Simulation summary

Crystal & Symmetry & Case & Functional & Remark & Substitution energy [eV] \\
\hline
3C-CSi & - & B incorporated on the Si sublattice, 1 in 16 & PBE & doubtful: it includes the strain energy of another functional's geometry & 2.29 \\
Ga2AlSb3 & P3m1 & Zn substituting for Al, 1 in 4 & SCAN & doubtful: it includes the strain energy of another functional's geometry & 0.56 \\
hexagonal MoSe4W & P-6m2, #187 & As incorporated on the Se sublattice (next to 3 Mo), 1 in 16 & PBE+D3(BJ) & - & 1.42 \\
trigonal PbSi5 & P3m1, #156 & Al incorporated on the Pb sublattice, 1 in 4 & PBE & - & -1.24 \\
Ti3SeS2 & Cm & Sn substituting for Ti (next to 3 S and 3 Se), 1 in 18 & PBEsol & - & 4.58 \\
rhombohedral Al10CoMo & R-3, #148 & Ga incorporated on the Co sublattice, 1 in 4 & MACE-MPA-0 (machine-learned potential) & - & 1.41 \\
tetragonal AuNi2Sn & P4/mmm, #123 & Cd incorporated on the Sn sublattice, 1 in 8 & PBE & - & 0.06 \\
trigonal Al5GaN6 & P3m1, #156 & Se incorporated on the N sublattice (site 5 of 6), 1 in 24 & PBE+D4 & doubtful: it includes the strain energy of another functional's geometry & 4.59 \\